* amorphous SiO2 with 4.1 OH per nm², band of the bend of OH bonded to Si (mixed with the rock of CH3 bonded to N; the highest in wavenumber of 3 such; one mode per cell) at the reacting site before the step O-H* + O-SiMe2(NMe2)* → (O)2SiMe2* + HNMe2 (earlier: SiMe2(NMe2)2 binds at O-H and loses NMe2 as HNMe2), 1.5 nm² cell: r2SCAN+rVV10 (remark: not checked against measurements; one small patch, and a learned potential made the glass) surface-normal component of the infrared intensity per cell 0.1 km/mol
* Al1 Sb1 (space group F4̄3m), P on Sb's site at the intrinsic stacking fault on (111), in the q = 0 charge state: PBEsol on rescaled r2SCAN geometries (VASP) (remark: not checked against measurements) ΔE_seg (site adjacent to the fault plane, nearest position, negative = segregation favored) 0.017 eV, E_seg at the most stable site near the fault, negative for binding 0.005 eV